HgCd2 (I4/mmm), (001) surface, 17.3 Å film; r2SCAN (remark: doubtful); density of states within about 0.2 eV of the Fermi level 0.424 states/eV per atom
Al4PtCa (Cmcm, No. 63); PBEsol; bulk modulus 84 GPa
RuTi4 (R-3m, No. 166); r²SCAN+D3(BJ); volume 16 Å³/atom
triclinic CaSi2O5, Ga atom occupying a Si lattice site (site 5 of 5), on 1 of 8 sublattice sites; HSE06; calculated widest gap near the Fermi level 4.213 eV; calculated gap between filled and empty levels 1.863 eV; net spin moment of the cell 1 μB; largest spin moment on one atom 0.611 μB